B1 I3 [#176] by HSE06+D3 -> formation energy -0.04 eV per atom; vs experimental value: formation enthalpy = -37 kJ/mol
thallium iron selenide TlFeSe₂ [#12] by r2SCAN+rVV10 -> density 6.70 g/cm³, energy above competing phases -71 meV/atom, cohesive energy 3.63 eV/atom
Co1 Ni4 O8 P1 [#119] by DFT-r2SCAN -> splitting of the conduction edge between the spins 1.30 eV
molybdenum oxide MoO₃ [#63], NM calculation by r2SCAN+rVV10 -> density 4.23 g/cm³, cohesive energy 5.71 eV/atom; vs experimental value: MoO3 (molybdite, orthorhombic, Pnma): density = 4.692 g/cm³ (294 K); MoO3 (rhombic, Pnma): cohesive energy = 5.5367 eV per atom (0 K)